Compound	Case	Method	Remark	Full width at half maximum of the emission band at 0 K for hole capture at charge -2 [eV]
elemental silicon-I	zinc-carbon pair (Zn(Si)–Cᵢ), net spin 1 μB at charge -1 and 0 μB at charge -2, in a metastable form at charge -1	HISS	the same atoms are lower as another defect; such values missed their lab check	0.15